First-principles data

compound  symmetry  theory  result
FeLi2F4  P21/c, No. 14  r²SCAN+U  nearest-neighbour bond length d(Li–F) 1.86 Å; nearest-neighbour bond length d(Fe–F) 2.01 Å
Mg7Sr6  R-3m, No. 166  r2SCAN meta-GGA  smallest magnesium–magnesium separation d_min 3.25 Å; nearest-neighbour bond length d(Sr–Mg) 3.65 Å; smallest strontium–strontium separation d_min 3.70 Å
Li3La2CeS6  C2/m  r2SCAN meta-GGA  nearest-neighbour bond length d(Li–S) 2.76 Å; nearest-neighbour bond length d(Ce–S) 2.85 Å; nearest-neighbour bond length d(La–S) 2.88 Å
Fe2As3Se  Pm  r2SCAN meta-GGA  nearest-neighbour bond length d(Fe–As) 2.33 Å; nearest-neighbour bond length d(Fe–Se) 2.36 Å
LuCsTe2  P63/mmc, No. 194  r²SCAN+rVV10  nearest-neighbour bond length d(Lu–Te) 3.05 Å; nearest-neighbour bond length d(Cs–Te) 3.75 Å
Al4IrFeY2  Amm2, No. 38  r2SCAN meta-GGA  nearest-neighbour bond length d(Fe–Al) 2.54 Å; nearest-neighbour bond length d(Ir–Al) 2.55 Å; nearest-neighbour bond length d(Y–Fe) 2.87 Å; nearest-neighbour bond length d(Y–Ir) 2.88 Å
IrRhFe14  P4/mmm, No. 123  r2SCAN meta-GGA  smallest iron–iron separation d_min 2.49 Å; nearest-neighbour bond length d(Fe–Ir) 2.53 Å; nearest-neighbour bond length d(Fe–Rh) 2.53 Å
AgTiS2  R-3m  r2SCAN meta-GGA  nearest-neighbour bond length d(Ag–S) 2.40 Å; nearest-neighbour bond length d(Ti–S) 2.43 Å